First-principles data

We ran PBEsol on Zr3Pt2NiSi3 (space group P3m1) and found that its bulk elastic modulus is 164 GPa. When Gd2Pd6In (space group P-3m1, trigonal) (-0.75% uniaxial strain along [0001]) is calculated with PBEsol, the cell parameter a is 5.677 Å, the cell length c is 5.958 Å, the crystal density is 10.66 g cm⁻³, the avg. NN distance rNN is 2.668 Å, the shortest Gd–neighbor distance in the first coordination shell is 2.949 Å and the maximum distance from Gd to its first-shell neighbors is 3.467 Å.